Calculated properties

[r²SCAN] InGaAs2 (Amm2), Se substituting for As (next to 1 As and 5 In), 1 in 24 (remark: doubtful: the cells may differ in a second way, such as a distortion that only some of them made, so their differences needn't come from the stated change): substitution energy = -0.8 eV
[r²SCAN+rVV10] MgZr2Ir3 (#123), Ru atom occupying an Ir lattice site (next to 6 Ir, 4 Mg and 4 Zr), on 1 of 12 sublattice sites: substitution energy = 0.4 eV
[PBEsol] YAg5 (#216), Zn atom occupying an Ag lattice site (6-fold site), on 1 of 20 sublattice sites: substitution energy = -0.4 eV
[r²SCAN] Pt7Cu2 (#162), Mn atom occupying a Cu lattice site, on 1 of 6 sublattice sites: substitution energy = -1.5 eV
[PBEsol] SbSeCl, S atom occupying a Se lattice site in a sheet, on 1 of 10 sublattice sites: substitution energy = -0.1 eV
[r²SCAN] Ta2O5 (#65), Ir atom occupying a Ta lattice site, on 1 of 8 sublattice sites: substitution energy = 9.1 eV
[PBEsol] Zr5Si3N (#193), Mo atom occupying a Zr lattice site (8-fold site), on 1 of 20 sublattice sites: substitution energy = 0.2 eV
[rev-vdW-DF2] La5Pt2Sn (#69), Y atom occupying a La lattice site (3-fold site), on 1 of 20 sublattice sites (remark: doubtful: it includes the strain energy of another functional's geometry): substitution energy = -0.1 eV
[r²SCAN] NiAs-type SnCu (P63/mmc), Sc substituting for Sn, 1 in 16 (remark: doubtful): substitution energy = -0.6 eV
[OFR2] Nb4N5 (#87), In atom occupying a Nb lattice site, on 1 of 16 sublattice sites (remark: doubtful: it includes the strain energy of another functional's geometry): substitution energy = 4.5 eV
[PET-OMat-S (machine-learned potential)] MnFeNi6 (#123), Co atom occupying a Ni lattice site (next to 2 Fe, 2 Mn and 8 Ni), on 1 of 24 sublattice sites: substitution energy = 0.2 eV
[PBEsol] rock-salt InSe, Gd atom occupying an In lattice site, on 1 of 16 sublattice sites (remark: doubtful): substitution energy = -2.8 eV
[PBEsol] Mg2SiO4 (P-3m1), H substituting for O (site 1 of 2), 1 in 24: substitution energy = 7.2 eV
[HSE06] C49 ZrSi2, Mn atom occupying a Si lattice site (next to 2 Si and 6 Zr), on 1 of 36 sublattice sites: substitution energy = 1.1 eV
[PBEsol] BaCu4As2 (#166), Si atom occupying an As lattice site, on 1 of 8 sublattice sites: substitution energy = 0.4 eV
[optB86b-vdW] Ca2Bi2Se5 (#164), Cd atom occupying a Bi lattice site, on 1 of 8 sublattice sites (remark: doubtful: it includes the strain energy of another functional's geometry): substitution energy = 0.8 eV
[mBEEF] GeBi2Te4 (#166), Hg atom occupying a Bi lattice site, on 1 of 8 sublattice sites (remark: doubtful: it includes the strain energy of another functional's geometry): substitution energy = 0.7 eV
[PET-MAD-S 1.6 (machine-learned potential)] Ti4NbGa3 (#139), Al atom occupying a Ga lattice site (14-fold site), on 1 of 12 sublattice sites (remark: doubtful: it relaxed to a cell whose proportions differ from the given one's by over 8%): substitution energy = 0.2 eV
[vdW-DF3-opt2] CdAs2 (#98), Pd atom occupying a Cd lattice site, on 1 of 16 sublattice sites: substitution energy = 0.8 eV
[PET-OMAD-S (machine-learned potential)] zircon-type YVO4, Sc atom occupying an Y lattice site, on 1 of 6 sublattice sites: substitution energy = 1.1 eV
[r²SCAN] TiCoGe (#62), Si atom occupying a Ge lattice site, on 1 of 8 sublattice sites: substitution energy = -0.6 eV
[r²SCAN+D4] KAgCO3 (#73), Ga atom occupying a C lattice site, on 1 of 4 sublattice sites: substitution energy = 2.6 eV
[r²SCAN+D4] MgCd2Zn3O6 (#6), In atom occupying a Cd lattice site (site 1 of 2), on 1 of 4 sublattice sites: substitution energy = -0.7 eV
[PBEsol] Mg2Sc6O (Fm-3m), Li substituting for Mg, 1 in 8: substitution energy = 0.9 eV